MnVO4 (Cm) by r²SCAN+U => total magnetic moment per atom 0.00 μB/atom
Ca2Pt7AlSi3 (I-4m2) by DFT-r2SCAN => ρλ product along the least favorable axis 104 ×10⁻¹⁶ Ω m²
YSc3Se6 (P21/m) by DFT-r2SCAN => pressure coefficient of the band gap dE_g/dP -63.1 meV/GPa, calculated ∂Eg/∂(ln V) 3.58 eV, calculated aV (lowest direct gap) 3.58 eV, modulus of hydrostatic compression 56.7 GPa
Sc4CoPt3 (I4/mmm) by DFT-r2SCAN => B0 133 GPa